Calculations on an In atom (bonded to 6 O at 2.02 to 2.38 Å) in amorphous form of InGaZnO₄ (defect-free quenched configuration #6) with LAK on r2SCAN geometries (remark: such values missed their lab check, which had only other elements; a learned potential made the glass) yield a ¹¹⁵In NMR quadrupolar coupling parameter C_Q of -308 MHz.
Calculations on an In atom (bonded to 5 O at 2.01 to 2.21 Å) in amorphous indium gallium zinc oxide with an atomic ratio of In:Ga:Zn = 4:2:3 (defect-free quenched configuration #3) with r2SCAN (remark: such values missed their lab check, which had only other elements; a learned potential made the glass) yield a ¹¹⁵In NMR quadrupolar coupling parameter C_Q of -155 MHz and a quadrupolar asymmetry of 0.34.